Simulation summary

crystal	symmetry	case	functional	remark	result
Q³ α-cristobalite SiO<sub>2</sub>(101) surface (4.9 SiOH nm⁻²)	-	band of the O-H stretch of hydrogen-bonded OH bonded to Si (the higher in wavenumber of 2 such; one mode per cell) at the reacting site after the step Hf-O-H* + GaMe3 → Hf-O-GaMe2* + CH4 (earlier: HfCl4 binds at O-H and loses Cl as HCl, then H2O replaces the grafted group's Cl with OH, releasing HCl (three times)), computational cell 1.6 nm² in area	rev-vdW-DF2	not checked against measurements; the product may have lower forms	IR intensity per cell with the field normal to the surface 180 km/mol
hafnium(IV) silicate	I4<sub>1</sub>/amd	(Ti<sub>Hf</sub> + P<sub>Si</sub>) complex, charge -2, spin 1/2, about C1 symmetry, nucleus: Hf with 8 O at 2.10 to 2.30 Å, 3.65 Å from the atom with the most spin	DD-PBE0 on HSE06 geometries	hardly checked against measurements for such a metal; the isotropic part lacks core polarization	isotropic component of the ¹⁷⁷Hf hyperfine tensor 5.17 MHz; axial part (A∥ − A<sub>iso</sub>)/2 of the ¹⁷⁷Hf hyperfine tensor 0.37 MHz
hexagonal lanthanum sesquioxide	-	(Y<sub>La</sub> + Sr<sub>La</sub>) complex, charge 0, spin 1/2, about C1 symmetry, nucleus: La with 7 O at 2.32 to 2.79 Å, 4.77 Å from the atom with the most spin	PBEsol on HSE06 geometries	a lower, rearranged state exists	local spin population from Voronoi analysis 0.003 electrons
supported 5-atom Zn cluster on hydroxylated m-HfO<sub>2</sub>(-111) bearing 2.3 terminal and 2.3 bridging OH groups per square nanometre	-	putative global minimum, unreacted with the surface	r2SCAN+rVV10	this method missed its lab check	E<sub>b</sub> = [n E<sub>adatom</sub>/slab − E<sub>cluster</sub>/slab − (n − 1) E<sub>slab</sub>]/n 0.28 eV; E<sub>detach</sub> (one atom to an isolated adatom) 0.58 eV; energy per atom relative to the bulk metal 0.94 eV; per-atom atomization energy of the supported cluster, to free atoms and the bare surface 0.75 eV; ΔE of fission into supported clusters of size 3 and 2 1.05 eV